| compound | symmetry | system | theory | lowest zone-center optical phonon frequency (negative if imaginary) [1/cm] |
|---|---|---|---|---|
| ZnAsS3 | C2/m | +0.5% biaxial strain in the (001) plane | r2SCAN+D3(BJ) | 51.41 |
| NbTiSr2O6 | I4/m | - | MACE-MPA-0 (machine-learned potential) | -28.34 |
| ordered Si0.5Ge0.5 | Fmmm | under 2 GPa pressure | BEEF-vdW | 112.3 |
| Pd3Hf5 | P4/mmm | - | SevenNet-0 (machine-learned potential) | 34.61 |
| Gd2O2S | P-3m1 | using the Er2O2S cell parameters | r2SCAN | 113.5 |
| Pd2NiTi3Ge3 | Amm2 | +4.5% axial strain along [100] at fixed cross-section | PBEsol | 79.39 |
| CuBa4 | Pm-3m | - | vdW-DF-C09 | 29.71 |
| SnLa3 | I4/mmm | - | PET-OMAD-S (machine-learned potential) | 51.52 |